underdense amorphous InGaZnO4 of density 4.75 g/cm³, O atom (bonded to 1 In, 1 Ga and 1 Zn; 3.62 Å from the defect) at interstitial H (charge -1; as H on metal; nearest metals In at 1.8 Å, Ga at 3.0 Å, Ga at 3.0 Å, In at 3.0 Å and Zn at 3.1 Å) by r2SCAN (remark: not checked against measurements; a learned potential made the glass; usually not the lowest form at this charge; without the cell's charged background, about 0.2 eV higher per unit of positive charge; with the core hole its sign may differ) → initial-state chemical shift of the O 1s binding energy from its mean in the defect-free film -0.53 eV, initial-state O 1s core-level shift (CLS) from the same atom's binding energy in the pristine structure -0.20 eV